At the r2SCAN level, CdZn2Se2Br2 [P-4m2, no. 115] shows a shear modulus of 10 GPa and a Young's modulus of 26 GPa.
According to r2SCAN, LuHO [F-43m] has a shear modulus of 85 GPa and a Young's modulus of 214 GPa.
According to r2SCAN, Dy6ReO12 [P21/c] has a shear modulus of 67 GPa and a Young's modulus of 175 GPa.
At the r2SCAN+rVV10 level, Te4S [C2] shows a shear modulus of 14 GPa and a Young's modulus of 34 GPa.
According to r2SCAN+rVV10, InGeS [R-3m, no. 166] has a shear modulus of 23 GPa and a Young's modulus of 58 GPa.
At the r2SCAN+U level, La3Ni2TaO9 [P21/c, no. 14] shows a shear modulus of 72 GPa and a Young's modulus of 188 GPa.
At the r2SCAN level, GeTeO5 [P-1, no. 2] shows a shear modulus of 47 GPa and a Young's modulus of 114 GPa.
According to r2SCAN+U, BaFe2O4 [Cmc21] has a shear modulus of 32 GPa and a Young's modulus of 85 GPa.
At the r2SCAN level, Ba2Nb5V3O11N [Amm2, no. 38] shows a shear modulus of 120 GPa and a Young's modulus of 299 GPa.
At the r2SCAN level, InSnGeTe3 [P3m1] shows a shear modulus of 21 GPa and a Young's modulus of 55 GPa.
At the r2SCAN+rVV10 level, KNbSe2 [P-6m2, no. 187] shows a shear modulus of 40 GPa and a Young's modulus of 100 GPa.
According to r2SCAN, LuFeCoSi2 [I-4m2, no. 119] has a shear modulus of 107 GPa and a Young's modulus of 265 GPa.